Simulation summary

We ran r2SCAN meta-GGA on GeSi2 [P-3m1] (+1.5% equibiaxial strain in (0001)) and found that its strain energy per atom is 6.062 meV atom⁻¹ and its average in-plane stress (tensile positive) is 3.116 GPa. When 2H-tungsten disulphide (+1.5% equibiaxial strain in (0001), other strain components zero) is calculated with vdW-DF, the strain energy per atom is 6.801 meV atom⁻¹ and the average in-plane stress (tensile positive) is 3.600 GPa. We ran DFT (PBEsol) on B3 beryllium sulphide (+2% [001] uniaxial strain, lateral dimensions fixed) and found that its strain energy per atom is 2.494 meV atom⁻¹ and its uniaxial stress (+ tensile, − compressive) is 3.149 GPa. When ordered Sc0.25Ga0.5Al0.25N [Amm2] (under uniaxial strain of +0.75% in the [100] direction) is calculated with WC, the strain energy per atom is 0.466 meV atom⁻¹ and the uniaxial stress (+ tensile, − compressive) is 1.693 GPa. When FrInO2 [I-42d] (+2% [100] uniaxial strain, lateral dimensions fixed) is calculated with PET-MAD-S 1.6 (machine-learned potential), the strain energy per atom is 2.830 meV atom⁻¹ and the uniaxial stress (+ tensile, − compressive) is 1.970 GPa. When Li2AgBiBr6 [R3] (+1% equibiaxial strain in (0001)) is calculated with DFT-LDA, the strain energy per atom is 0.672 meV atom⁻¹ and the average in-plane stress (tensile positive) is 0.435 GPa. We ran PET-OMat-S (machine-learned potential) on delafossite PdCoO2 (-1.6% equibiaxial strain in (10-10)) and found that its strain energy per atom is 7.662 meV atom⁻¹ and its average in-plane stress (tensile positive) is -7.381 GPa. When Tl3VSe4 [I-43m] (+3% biaxial strain in the (111) plane) is calculated with DFT (PBEsol), the strain energy per atom is 4.013 meV atom⁻¹ and the average in-plane stress (tensile positive) is 0.813 GPa. We ran DFT-LDA on Zn3SSeTe [Cm] (under +1.12% shear between [001] and [010]) and found that its strain energy per atom is 0.367 meV atom⁻¹ and its shear stress is 0.471 GPa. When titania-II [Pbcn] (-1% equibiaxial strain in (001)) is calculated with DFT-LDA, the strain energy per atom is 2.436 meV atom⁻¹ and the average in-plane stress (tensile positive) is -4.001 GPa. We ran DFT (PBEsol) on In2GaAl2P5 [I-4m2] (+2.25% shear strain between [110] and [001]) and found that its strain energy per atom is 1.838 meV atom⁻¹ and its shear stress is 1.177 GPa. When Ge5Si3 [Pm] (+3.6% biaxial strain in the (001) plane, other dimensions held) is calculated with Tersoff (force field), the strain energy per atom is 33.30 meV atom⁻¹ and the average in-plane stress (tensile positive) is 6.338 GPa. When NbPtAl2 [P4/mmm] (under uniaxial strain of -0.75% in the [001] direction) is calculated with SevenNet-l3i5 (machine-learned potential), the strain energy per atom is 0.132 meV atom⁻¹ and the uniaxial stress (+ tensile, − compressive) is -0.351 GPa. We ran r2SCAN meta-GGA on brownmillerite-type Sr2In2O5 (+2% [001] uniaxial strain, lateral dimensions fixed) and found that its strain energy per atom is 3.317 meV atom⁻¹ and its uniaxial stress (+ tensile, − compressive) is 3.369 GPa. When Li5PS [P4/mmm] (+1.6% uniaxial strain along [001]) is calculated with rev-vdW-DF2, the strain energy per atom is 0.669 meV atom⁻¹ and the uniaxial stress (+ tensile, − compressive) is 0.952 GPa. When Al4NPAs2 [P-42m] (+2% equibiaxial strain in (001)) is calculated with GFN1-xTB (tight binding), the strain energy per atom is 4.367 meV atom⁻¹ and the average in-plane stress (tensile positive) is 1.789 GPa. We ran DFT (PBEsol) on spinel cadmium indate (-1.2% equibiaxial strain in (111)) and found that its strain energy per atom is 2.927 meV atom⁻¹ and its average in-plane stress (tensile positive) is -2.844 GPa. When BeZn3Se4 [Pm] (+2.4% equibiaxial strain in (010), other strain components zero) is calculated with r2SCAN meta-GGA, the strain energy per atom is 11.98 meV atom⁻¹ and the average in-plane stress (tensile positive) is 3.568 GPa. When CsZnBiF6 [P312] (-1.5% equibiaxial strain in (10-10), other strain components zero) is calculated with MACE-MPA-0 (machine-learned potential), the strain energy per atom is 1.682 meV atom⁻¹ and the average in-plane stress (tensile positive) is -0.822 GPa. We ran PET-OMat-S (machine-learned potential) on Cr3N [P6322] (-4.5% equibiaxial strain in (0001), other strain components zero) and found that its strain energy per atom is 87.65 meV atom⁻¹ and its average in-plane stress (tensile positive) is -35.82 GPa. When Cd2Sn2AsSb3 [C2] (+3% uniaxial strain along [100]) is calculated with GAM, the strain energy per atom is 3.751 meV atom⁻¹ and the uniaxial stress (+ tensile, − compressive) is 1.178 GPa. When high-pressure clinoenstatite (magnesium metasilicate) (-2.25% equibiaxial strain in (001), other strain components zero) is calculated with rigid-ion Morse (force field), the strain energy per atom is 7.818 meV atom⁻¹ and the average in-plane stress (tensile positive) is -5.396 GPa. When pyrochlore lutetium titanate (+0.5% equibiaxial strain in (001)) is calculated with PET-OMat-S (machine-learned potential), the strain energy per atom is 0.697 meV atom⁻¹ and the average in-plane stress (tensile positive) is 1.934 GPa. When Na2GeMoN4 [I-4] (under uniaxial strain of -1.6% in the [001] direction) is calculated with r2SCAN meta-GGA, the strain energy per atom is 0.615 meV atom⁻¹ and the uniaxial stress (+ tensile, − compressive) is -0.860 GPa.